LDA predicts that S substituting for Br in CsGeBiBr6 in P312 (site fraction 1/18) (remark: doubtful: it includes the strain energy of another functional's geometry) has a substitutional energy of 1.76 eV.

r²SCAN predicts that Ru substituting for Fe in FeSc2SrO6 in R-3 (site fraction 1/4) (remark: doubtful: two programs disagree under PBEsol) has a substitutional energy of -0.56 eV.

MACE-MPA-0 (machine-learned potential) gives Te substituting for I in ZrIBr2 in Ama2 (site fraction 1/8) (remark: doubtful: it includes the strain energy of another functional's geometry) a substitutional energy of 0.51 eV.

r2SCAN+rVV10 predicts that Co substituting for Si in Nb5Si3 in P63/mcm (site fraction 1/12) has a substitutional energy of 1.83 eV.

r²SCAN gives Zn substituting for Cd in CdCN2 in R-3m (site fraction 1/8) a substitutional energy of -0.09 eV.

r2SCAN+D3(BJ) predicts that C substituting for N (site 2 of 6) in Ti4ZrHfN6 in P3m1 (site fraction 1/24) has a substitutional energy of 1.54 eV.

r²SCAN predicts that Ge substituting for Si in AlSc2Si2 in C2/m (site fraction 1/12) has a substitutional energy of 0.06 eV.

PET-OMat-S+D3(BJ) (machine-learned potential) gives Ta substituting for Nb (6-fold site) in Nb2AlLuO8 in P1 (site fraction 1/6) a substitutional energy of -1.09 eV.